## Si₀.₅Ge₀.₅(100)-(2×1):H with one H per dimer atom, Cl atom (in Cl3Zr; bonded to Zr; one of 3 alike) of the adsorbed product of the step Si-H* + ZrCl4 → Si-ZrCl3* + HCl, 0.82 nm⁻² coverage
PBEsol ΔSCF on r2SCAN+rVV10 geometries results
remark: its lab check passed, but had no case like this; one random arrangement of the alloy; the product may have lower forms
Cl 2p3/2 binding energy (referenced to the vacuum level of the adsorbate-free surface, calibrated to one measured line): 203.94 eV